Simulation summary

With HSE06, we obtain for the Nb$_\text{Zr}$-Ga$_\text{Zr}$ associate in monoclinic ZrO$_{2}$ (charge +1, spin 1/2, about C1 symmetry, nucleus: Zr with 7 O at 2.04 to 2.27 Å, 2.27 Å from the atom with the most spin) (remark: a lower, rearranged state exists; the isotropic part lacks core polarization) a ⁹¹Zr anisotropic hyperfine coupling constant b (A∥ = a + 2b) of 0.62 MHz.
Calculations on S$_\text{O}$ in ordered Hf$_{0.5}$Zr$_{0.5}$O$_{2}$ (Pc, no. 7) (polar orthorhombic phase, Hf and Zr in alternate (001) planes, charge -1, spin 1/2, on the O site with 1 Hf and 2 Zr at a mean 2.11 Å, about C1 symmetry, nucleus: Zr with 7 O at 2.09 to 2.22 Å, 3.19 Å from the atom with the most spin) with DD-PBE0 on HSE06 geometries (remark: hardly checked against measurements for such a metal; the orbital term is left out, and may be large; the isotropic part lacks core polarization) yield a ⁹¹Zr anisotropic hyperfine coupling constant b (A∥ = a + 2b) of -6.09 MHz.